Within r2SCAN+rVV10, the (10-1) surface of Pb2O3 (P2_1/c) is found to have a surface energy of 0.72 J m⁻².
The (021) surface of ScGe3 (Cmcm) was studied in r2SCAN+rVV10, where its surface energy equals 1.17 J m⁻².
The (100) surface of Ni7PtSi8 (P-1) (without spin polarization) was studied in r2SCAN+rVV10, where its surface energy equals 2.11 J m⁻².
The (331) surface of Co7SnSi16 (Fm-3m) (without spin polarization) was studied in r²SCAN, where its surface energy equals 1.38 J m⁻².
Within r²SCAN, the (101) surface of Cu4Se5S (Pmmn) is found to have a surface energy of 0.34 J m⁻².
Within r2SCAN+rVV10, the (001) surface of Ag2CdZn (P4/mmm) is found to have a surface energy of 1.34 J m⁻².
The (112) surface of AgCuHgSnTe4 (I-4) was studied in r²SCAN, where its surface energy equals 0.32 J m⁻².
Within r2SCAN+rVV10, the (410) surface of MgCuAs (Pnma) is found to have a surface energy of 0.82 J m⁻².
The (100) surface of Zr8O3N2 (C2/m) was studied in r²SCAN, where its surface energy equals 1.65 J m⁻².
Within r²SCAN, the (310) surface of spinel ZnFe2O4 (Fd-3m) (remark: may be polar) is found to have a surface energy of 1.33 J m⁻².
The (10-11) surface of NbNi15Si24 (P3m1) (without spin polarization) was studied in r²SCAN, where its surface energy equals 1.59 J m⁻².
Within r2SCAN+rVV10, the (011) surface of Ca2ZnP2 (Cmc21) (remark: may be polar) is found to have a surface energy of 1.05 J m⁻².